At the GW (G₀W₀@PBE) level, In3BN4 in Cm shows a calculated band gap of 0.6 eV.
According to GFN1-xTB (tight binding), TiO2 in Pnma (remark: doubtful: it relaxed to a cell whose proportions differ from the given one's by over 8%) has a mh* (harmonic average over directions) of 1.562 m0. When TiO2 (anatase, I41/amd) is measured, the hole mass is 0.8 m_e (298 K).
According to PBEsol, W₃MoS₁₂ in No. 123 has an E_f of 0.0 eV atom⁻¹.
According to PBEsol, Sc₄InN₅ in No. 139 (+1.5% biaxial strain in the (001) plane) (remark: doubtful: the gap is so narrow that the bands may be inverted) has a mh* (harmonic average over directions) of 0.361 m0.
According to optB88-vdW, a sheet of GeBiSbTe4 (remark: doubtful) has an ionization energy of 5.5 eV.
At the PET-OMat-S (machine-learned potential) level, a freestanding sheet of PbSe (lead selenide) (+1% uniaxial strain in its plane, at right angles to a shortest lattice vector) (remark: without LO-TO splitting) shows a top zone-centre optical mode of 165 1/cm.
At the PBE level, FeRu₃PtNi₃ in No. 115 shows a magnetic moment per atom of 0.3 μB per atom.
According to HSE06, Ge₃Si₃N₈ in No. 174 (-1.2% biaxial strain in the (0001) plane) has a calculated direct band gap of 4.959 eV.
According to PET-MAD-S 1.6 (machine-learned potential), PtAgCuAl in No. 47 (at 6 GPa) has a mean atomic volume of 14 Å³ per atom.
According to PET-OMat-S (machine-learned potential), a freestanding sheet of NbWS₄ (+3% biaxial strain in its plane) has an energy difference ΔE with respect to the unstrained lattice of 25.14 meV/atom and a mean normal membrane stress (tension positive) of 4.046 N/m.
At the PBEsol level, Na₂AlBC₂ in No. 187 (at 4 GPa) shows a mean atomic volume of 12 Å³ per atom.
According to r2SCAN, L11 CuPt in No. 166 (remark: doubtful) has a density of states within about 0.2 eV of the Fermi energy of 0.377 states/eV per atom.
At the PBE level, beta-silver bismuth selenide (-0.8% biaxial strain in the (10-10) plane) shows a relative change in the (101̄0) interplanar spacing of 0.801 %.
At the PET-MAD-S 1.6+D3(BJ) (machine-learned potential) level, YScAlN₃ in No. 156 shows an E_f of -1.8 eV atom⁻¹.
According to PBE, a sheet of Bi2Te3 (-1% biaxial strain in its plane) has an EA of 4.4 eV.
At the PBEsol level, NbTa₅C₆ in No. 164 shows a mean atomic volume of 11 Å³ per atom.
At the r2SCAN+D3(BJ) level, In₃GaSe₄ in No. 6 shows a mean atomic volume of 28 Å³ per atom.
According to GFN1-xTB (tight binding), W₂S₃Se in No. 156 (-1% biaxial strain in the (0001) plane) has a mean atomic volume of 17 Å³ per atom.
At the PBEsol level, WMoCoB2 in Cmmm shows an E_f of -0.5 eV atom⁻¹.
According to PBE, NaNbSe₂ in No. 194 has an elastic stiffness constant C33 of 100.2 GPa and an elastic stiffness constant C44 of 32.32 GPa.
At the revPBE level, CdSnAs2 in R-3m shows a mean atomic volume of 24 Å³ per atom.
At the PBE+D3(BJ) level, InGa₃S₄ in No. 156 shows an average electron effective mass of 0.18 m0.
According to HSEsol, Ga2AlP3 in P3m1 has a calculated band gap of 2.2 eV.
At the PBE level, LuCoSi₂ in No. 71 shows an E_f of -0.7 eV atom⁻¹.
According to r2SCAN, Sr₄FeV₂O₁₀ in No. 139 has a largest atomic spin magnetic moment of 3.940 Bohr magnetons.
According to PBEsol, wurtzite aluminum nitride (-0.75% uniaxial strain along [11-20]) has an a of 3.113 Å, a lattice parameter c of 4.991 Å, a crystallographic density Dx of 3.265 g/cm³, a mean NN distance of 1.888 Å, a shortest Al nearest-neighbour distance of 1.888 Å and a maximum distance from Al to its first-shell neighbors of 1.903 Å. When unstrained AlN (hexagonal, P63mc) is measured, the density is 3.26 g/cm³ (theoretical). When unstrained AlN (wurtzite, P63mc) is measured, a = 3.112, c = 4.981 Å.
At the MACE-MPA-0 (machine-learned potential) level, GaTa in Cmmm (+3% uniaxial strain along [010], other dimensions held) (remark: without LO-TO splitting) shows a top zone-centre optical mode of 189 1/cm.
At the r2SCAN level, famatinite-type Cu₃AsSe₄ (-1% biaxial strain in the (001) plane) shows an a of 5.510 Å, a lattice parameter c of 11.20 Å, a crystallographic density Dx of 5.680 g/cm³, a mean NN distance of 2.388 Å, a shortest Cu nearest-neighbour distance of 2.376 Å and a maximum distance from Cu to its first-shell neighbors of 2.397 Å. In experiments on unstrained Cu3AsSe4 (I-42m), the density is 5.74 g/cm³ (298 K, pycnometric). In experiments on unstrained Cu3AsSe4 (tetragonal, sphalerite-like, I-42m), a = 5.57, c = 10.957 Å.
At the PET-MAD-S 1.6 (machine-learned potential) level, Ga3Te4 in Fd-3m (remark: without LO-TO splitting) shows a top zone-centre optical mode of 177 1/cm.
According to rev-vdW-DF2, ScB₂N₃ in No. 156 has a mean atomic volume of 9 Å³ per atom.
According to PBEsol, Zr3Sc in Pm-3m (+3.38% shear strain between [110] and [001]) has a total density of states (TDOS) at EF of 1.590 states/eV per atom.
At the PW91 level, W2Mo2SeTe7 in P3m1 shows a mh* (harmonic average over directions) of 1.348 m0.